Computed values

compound	symmetry	functional	free-carrier plasma frequency [eV]	Fermi velocity vF (rms) [×10⁵ m/s]	λ × ρ0 [×10⁻¹⁶ Ω m²]	ωp,min [eV]	max. plasma freq. [eV]	ρλ product along the best axis [×10⁻¹⁶ Ω m²]
PdPtCuAl	Pmmm	r2SCAN	4.71	8.52	19.5	4.00	5.78	13.5
calcium palladium phosphide (CaPdP)	P-6m2	r2SCAN	5.18	6.79	14.9	0.70	6.32	10.0
intermetallic Pd2ZnAl8	C2/m	r2SCAN	5.07	8.87	18.1	4.55	5.73	14.3
intermetallic Sc3NiAg	Fmmm	r2SCAN	2.89	2.74	18.0	2.21	3.84	11.7